DFT results

Calculations on the (11-20) facet of Y2In in P63/mmc, no. 194 (slab thickness = 10.6 Å) with DFT (PBE) (remark: doubtful: it includes the strain energy of another functional's geometry) yield a surface energy of 0.90 J/m2.
Calculations on BiSbSeTe2 in C2/m, no. 12 with PBE+D3(BJ) yield a volume of 30.7 Å³/atom.
With DFT (PBE), we obtain for a freestanding sheet of Hf2ZrS6 in C2/m, no. 12 (number of layers: 1) (remark: doubtful) an electron effective mass of 0.43 m_e.
With DFT (r2SCAN), we obtain for MgCl2 in Pna21, no. 33 an electron effective mass of 0.45 m_e.
Calculations on CuO in P42/mmc, no. 131 with PBE+D3(BJ) yield a density of states within about 0.2 eV of the Fermi level of 0.542 states/eV per atom and a mean Fermi velocity of 3.051 10⁵ m/s.
Calculations on the (100) facet of Ruddlesden–Popper Cs2CdCl4 (slab thickness = 8.1 Å) with DFT (PBE) yield an ionization potential of 5.83 eV.
Calculations on MoN in P3m1, no. 156 with PW91 yield a density of states within about 0.4 eV of the Fermi level of 0.563 states/eV per atom.
With DFT (PBE), we obtain for a neutral missing Si atom (site 3 of 6) in GeSi11 in P-4m2, no. 115 (48-site supercell) a calculated gap between filled and empty levels of 0.000 eV.
With revTPSS, we obtain for a freestanding sheet of As2Se2S (remark: doubtful: it includes the strain energy of another functional's geometry) an energy of mixing from As2Se3 and As2S3 as such sheets of -3.988 meV/atom.
With DFT (PBEsol), we obtain for LiScTe2 in R3m, no. 160 a lattice constant a of 4.593 Å, a lattice constant c of 21.38 Å, a density of 3.917 g/cm³, a mean distance to the nearest neighbour of 2.707 Å and a mean distance from Te to its 4 nearest neighbours of 2.776 Å.
With DFT (LDA), we obtain for a neutral missing Si atom in MnSiO4 in Cmmm, no. 65 (36-atom supercell, referenced to the pure elements) (remark: doubtful: it includes the strain energy of another functional's geometry) a formation energy of 12.15 eV.
Calculations on a neutral missing Zn atom (site 6 of 7) in ordered Mg0.125Zn0.875O in P3m1, no. 156 (48-atom supercell, referenced to the pure elements) with revPBE (remark: doubtful: it includes the strain energy of another functional's geometry) yield a formation energy of 5.71 eV.
With DFT (PBE), we obtain for AlGa5As4Sb2 in P1 a volume of 25.6 Å³/atom.
Calculations on the (110) surface of MgZnO2 in P4/mmm (12.7 Å film) with r2SCAN+D4 yield an ionization potential of 4.59 eV.
With DFT (PBE), we obtain for a neutral N vacancy (next to 1 Al and 3 Ga) in GaAlNP in P3m1 (36-atom cell) (remark: doubtful) a net spin moment of the cell of 0.344 μB and a largest spin moment on one atom of 0.032 μB.
Calculations on C substituting for N (next to 1 Ti and 5 Zr) in Zr3TiN4 in P4/mmm (1 in 16) with PET-OMAD-S (machine-learned potential) yield a substitution energy of 1.80 eV.
Calculations on the (101) facet of KFe2As2 in I4/mmm, no. 139 (slab thickness = 7.1 Å) with DFT (PBEsol) yield a density of states within about 0.2 eV of the Fermi level of 0.808 states/eV per atom, a spin polarisation near the Fermi level of -54.78 % and a largest spin moment on one atom of 2.157 μB.
With hybrid DFT (HSE06), we obtain for BiSbSe3 in C2/m, no. 12 (remark: doubtful: the step to a band edge, which was taken from another method's bands, may not hold here) a calculated smallest direct gap of 0.521 eV.
With DFT (LDA), we obtain for the (100) facet of AlPS4 in I-4, no. 82 (slab thickness = 8.3 Å) an electron affinity of 4.70 eV.
With revPBE, we obtain for the (110) surface of Ti2AgIn in P4mm (9.3 Å film) a work function of 3.68 eV.
Calculations on ordered Ba0.5Sr0.5SiN2 in Cmc21, no. 36 with HSE06@PBE yield a calculated band gap of 4.11 eV.
With DFT (r2SCAN), we obtain for a Si-for-As substitution (8-fold site) in RbZn4As3 in P4/mmm, no. 123 (site fraction 1/12) (remark: doubtful) a substitution energy of 0.97 eV.
With PET-MAD-S 1.6+D3(BJ) (machine-learned potential), we obtain for a sheet of HfSSe in P3m1 (1 layer) a formation energy of -1.64 eV/atom.
Calculations on a neutral missing B atom in w-BN in P63mc, no. 186 (48-site supercell) with DFT (r2SCAN) yield a mean outward shift of the defect site's first shell of neighbours of 0.138 Å and a largest shift of a host atom of 0.140 Å.
Calculations on a neutral S self-interstitial in ordered W0.5Mo0.5SSe in P-6m2, no. 187 (24-site supercell) with PBE+D3(BJ) yield a largest shift of a host atom of 0.971 Å.
With DFT (PBEsol), we obtain for rock-salt YN (remark: doubtful: the gap is so narrow that the bands may be crossed or inverted) a calculated band gap of 0.07 eV. When it is measured, the band gap is 1.5 eV.
Calculations on SnS2 in Fd-3m with revTPSS (remark: doubtful: it includes the strain energy of another functional's geometry) yield a formation energy of -0.49 eV/atom. Experimentally, SnS2 (hexagonal, P-3m1) has a formation enthalpy of -153.6 kJ/mol (298.15 K).
Calculations on L12 Pt3Zn in Pm-3m with DFT (PBE) yield a density of states within about 0.2 eV of the Fermi level of 0.890 states/eV per atom.
With DFT (PBEsol), we obtain for the (010) facet of ordered Sb2Se0.5Te2.5 in C2/m, no. 12 (slab thickness = 4.2 Å) a mean distance to the nearest neighbour of 2.720 Å, a distance between the film's outermost nuclei of 3.871 Å and a shortest distance between two atoms of 2.615 Å.
Calculations on a freestanding sheet of YLuCl6 in C2, no. 5 (thickness of 4 layers) with r2SCAN+D3(BJ)-ATM yield a cleavage energy of 0.14 J/m2.
With DFT (PBEsol), we obtain for bcc In a density of states within about 0.2 eV of the Fermi level of 0.476 states/eV per atom and a mean Fermi velocity of 14.46 10⁵ m/s.
Calculations on the (010) facet of ordered Ga0.5Al0.5P0.75As0.25 in Cm, no. 8 (slab thickness = 9.8 Å) with HSE06@PBE yield a calculated smallest direct gap of 1.994 eV.